First-principles data

NaV<sub>2</sub>F<sub>6</sub> (space group P312) / PBE+U (remark: the magnetic order is undecided) / largest site-resolved magnetic moment 2.26 μ_B / J<sub>s</sub> 0.46 T / E(lowest non-FM order) − E(FM) 0.0 meV per magnetic atom
GdNi2Si (space group Cmcm) / r²SCAN (remark: the magnetic order is undecided) / largest site-resolved magnetic moment 7.07 μ_B / J<sub>s</sub> 1.34 T / abs(P(E<sub>F</sub>)) 11 % / E(lowest non-FM order) − E(FM) 0.0 meV per magnetic atom
CaMoO3 (space group Pnma) / GGA-PBE / largest site-resolved magnetic moment 0.64 μ_B / J<sub>s</sub> 0.00 T / abs(P(E<sub>F</sub>)) 0.0 % / E(lowest non-FM order) − E(FM) -21 meV per magnetic atom
NaCrH<sub>4</sub> (space group P2<sub>1</sub>) / r²SCAN / largest site-resolved magnetic moment 2.09 μ_B / J<sub>s</sub> 0.00 T / E(lowest non-FM order) − E(FM) -121.2 meV per magnetic atom
Ca<sub>2</sub>ThMn<sub>4</sub>Ge<sub>4</sub> (space group I4/mmm) / r²SCAN / largest site-resolved magnetic moment 3.68 μ_B / J<sub>s</sub> 0.00 T / abs(P(E<sub>F</sub>)) 0.0 % / E(lowest non-FM order) − E(FM) -165 meV per magnetic atom
CoICl (space group P3m1) / r2SCAN+U+rVV10 / largest site-resolved magnetic moment 2.63 μ_B / J<sub>s</sub> 0.00 T / E(lowest non-FM order) − E(FM) -2 meV per magnetic atom
Mn<sub>3</sub>Ni<sub>4</sub>Sn (space group I4/mmm) / r²SCAN / largest site-resolved magnetic moment 3.89 μ_B / J<sub>s</sub> 1.61 T / abs(P(E<sub>F</sub>)) 30 % / E(lowest non-FM order) − E(FM) 25 meV per magnetic atom
MoI<sub>3</sub> (space group P-62m) / r2SCAN+rVV10 / largest site-resolved magnetic moment 2.05 μ_B / J<sub>s</sub> 0.00 T / E(lowest non-FM order) − E(FM) -525.1 meV per magnetic atom
VNi<sub>8</sub> (space group I4/mmm) / GGA-PBE / largest site-resolved magnetic moment 0.29 μ_B / J<sub>s</sub> 0.19 T / abs(P(E<sub>F</sub>)) 48 %
VCl<sub>2</sub>·2H<sub>2</sub>O (space group C2/m) / HSE06+D3 / largest site-resolved magnetic moment 2.23 μ_B / J<sub>s</sub> 0.00 T / E(lowest non-FM order) − E(FM) -26 meV per magnetic atom
CeYb4O5 (space group I4/m) / r²SCAN / largest site-resolved magnetic moment 0.89 μ_B / J<sub>s</sub> 0.09 T / abs(P(E<sub>F</sub>)) 14 % / E(lowest non-FM order) − E(FM) -4 meV per magnetic atom
MoS2Br12 (space group C2/m) / r2SCAN+U+rVV10 (remark: the magnetic order is undecided) / largest site-resolved magnetic moment 1.60 μ_B / J<sub>s</sub> 0.00 T / E(lowest non-FM order) − E(FM) -1 meV per magnetic atom
GdCo<sub>2</sub>Si<sub>2</sub> (space group I4/mmm) / GGA-PBE / largest site-resolved magnetic moment 6.99 μ_B / J<sub>s</sub> 0.00 T / abs(P(E<sub>F</sub>)) 0.0 % / E(lowest non-FM order) − E(FM) -17 meV per magnetic atom
NiVO(PO4) (space group C2/c) / PBE+U / largest site-resolved magnetic moment 1.73 μ_B / J<sub>s</sub> 0.52 T / E(lowest non-FM order) − E(FM) 4 meV per magnetic atom
CoO2 (space group I-42d) / r2SCAN+U / largest site-resolved magnetic moment 2.80 μ_B / J<sub>s</sub> 0.00 T / E(lowest non-FM order) − E(FM) -657 meV per magnetic atom
NpCo<sub>2</sub> (space group R3m) / r²SCAN / largest site-resolved magnetic moment 3.33 μ_B / J<sub>s</sub> 0.00 T / abs(P(E<sub>F</sub>)) 0.0 %; vs observed: NpCo2 (cubic Laves phase (MgCu2 type), Fd-3m): ordered moment 0.5 μB (for Np, neutron diffraction or Mössbauer)
YCr2Si2C (space group P4/mmm) / r²SCAN / largest site-resolved magnetic moment 1.35 μ_B / J<sub>s</sub> 0.00 T / abs(P(E<sub>F</sub>)) 0.0 % / E(lowest non-FM order) − E(FM) -18 meV per magnetic atom
Cs<sub>2</sub>MnF<sub>5</sub> (space group P4/mmm) / r2SCAN+U / largest site-resolved magnetic moment 3.29 μ_B / J<sub>s</sub> 0.00 T / E(lowest non-FM order) − E(FM) -38 meV per magnetic atom
hollandite KIr<sub>4</sub>O<sub>8</sub> (space group C2/m) / r²SCAN (remark: the magnetic order is undecided) / largest site-resolved magnetic moment 0.31 μ_B / J<sub>s</sub> 0.00 T / abs(P(E<sub>F</sub>)) 0.0 % / E(lowest non-FM order) − E(FM) -3 meV per magnetic atom
LaFeSb<sub>2</sub> (space group P4/nmm) / r²SCAN (remark: the magnetic order is undecided) / largest site-resolved magnetic moment 3.10 μ_B / J<sub>s</sub> 0.35 T / abs(P(E<sub>F</sub>)) 49 % / E(lowest non-FM order) − E(FM) 0.0 meV per magnetic atom
Heusler UPd2Pb / r²SCAN / largest site-resolved magnetic moment 2.38 μ_B / J<sub>s</sub> 0.00 T / abs(P(E<sub>F</sub>)) 0.0 % / E(lowest non-FM order) − E(FM) -75 meV per magnetic atom
KSrNbTcO<sub>6</sub> (space group F-43m) / HSE / largest site-resolved magnetic moment 1.64 μ_B / J<sub>s</sub> 0.00 T / E(lowest non-FM order) − E(FM) -104 meV per magnetic atom
NaTiCl<sub>3</sub> (space group Fddd) / r2SCAN+U+rVV10 / largest site-resolved magnetic moment 1.58 μ_B / J<sub>s</sub> 0.00 T / E(lowest non-FM order) − E(FM) -6 meV per magnetic atom
K<sub>2</sub>MnCl<sub>6</sub> (space group Fm-3m) / r2SCAN+U+rVV10 / largest site-resolved magnetic moment 3.15 μ_B / J<sub>s</sub> 0.00 T / E(lowest non-FM order) − E(FM) -5 meV per magnetic atom
HfCo<sub>3</sub> (space group Pm-3m) / r²SCAN / largest site-resolved magnetic moment 1.21 μ_B / J<sub>s</sub> 0.64 T / abs(P(E<sub>F</sub>)) 94 % / E(lowest non-FM order) − E(FM) 60 meV per magnetic atom; vs observed: HfCo3 (C15, Fd-3m): saturation moment per atom 0.09 μB
CuRuO3 (space group C2) / r²SCAN / largest site-resolved magnetic moment 0.89 μ_B / J<sub>s</sub> 0.00 T
Sc<sub>2</sub>HfWOs<sub>2</sub> (space group P4/mmm) / r²SCAN / largest site-resolved magnetic moment 1.49 μ_B / J<sub>s</sub> 0.00 T / abs(P(E<sub>F</sub>)) 0.0 % / E(lowest non-FM order) − E(FM) -42 meV per magnetic atom
Pu<sub>2</sub>Tc<sub>3</sub>Ru<sub>3</sub>B<sub>4</sub> (space group P6/mmm) / GGA-PBE / largest site-resolved magnetic moment 4.47 μ_B / J<sub>s</sub> 0.60 T / abs(P(E<sub>F</sub>)) 44 % / E(lowest non-FM order) − E(FM) 22 meV per magnetic atom
Li<sub>2</sub>Ni<sub>7</sub> (space group P-31m) / r²SCAN / largest site-resolved magnetic moment 0.68 μ_B / J<sub>s</sub> 0.49 T / abs(P(E<sub>F</sub>)) 65 % / E(lowest non-FM order) − E(FM) 11 meV per magnetic atom
Mn2C6SbBr (space group P3m1) / r2SCAN+rVV10 / largest site-resolved magnetic moment 4.12 μ_B / J<sub>s</sub> 0.00 T / abs(P(E<sub>F</sub>)) 68 % / E(lowest non-FM order) − E(FM) -197 meV per magnetic atom
half-Heusler VFeSb / r²SCAN / largest site-resolved magnetic moment 1.81 μ_B / J<sub>s</sub> 0.00 T / abs(P(E<sub>F</sub>)) 97 %
CrV(PO<sub>4</sub>)<sub>2</sub>F<sub>2</sub> (space group P-1) / r2SCAN+U (remark: the magnetic order is undecided) / largest site-resolved magnetic moment 2.40 μ_B / J<sub>s</sub> 0.21 T / E(lowest non-FM order) − E(FM) 0.0 meV per magnetic atom